DFT results

Compound, Space group, System, Method, Remark, Result
ZnInGaO4, R3m, "Er on In's site, ordered model, neutral", DFT (r2SCAN), -, distance from Er to O (the 3 nearest O) 2.23 Å; stretching force constant between Er and O (the 3 nearest O) 4.5 eV/Å²; distance from Er to O (the 4th to 6th nearest O) 2.27 Å; stretching force constant between Er and O (the 4th to 6th nearest O) 3.0 eV/Å²
hydroxylated (-111) face of monoclinic-phase HfO2 with singly coordinated OH at 2.3 nm⁻² and bridging OH at 2.3 nm⁻², -, "gain peak (mostly the symmetric C-H stretch of CH3 bonded to C) in the infrared difference spectrum (after less before, reacting groups only, field normal to the surface, 20 cm-1 line width) of the step OH* + EtSH → SEt* + H2O, A_cell = 1.3 nm²", r2SCAN+rVV10, not checked against measurements; the product may have lower forms, "infrared intensity gained (per cell, as that of one line of the same height) 1.7 km/mol"
tBuNH2 adsorbed on α-quartz SiO2(0001) with 9.7 geminal silanols per nm², -, "coverage 0.70 per nm², intact", r2SCAN+rVV10, -, net Bader charge on the adsorbate 0.14 e; vacuum level shift on adsorption -0.74 eV
amorphous Al2O3 surface with an OH density of 7.2 nm⁻², -, "W(CO)6 adsorbed on a full inhibitor layer of aniline (bound by aniline + OH* → C6H6N* + H2O; 4.5 per nm²), less one molecule per cell,, slab cell with a surface area of 1.11 nm²", rev-vdW-DF2//r2SCAN+rVV10, not checked against measurements; one patch of a glass that a learned potential made; the slab has a lower form, molecular adsorption energy (negative if bound) -0.42 eV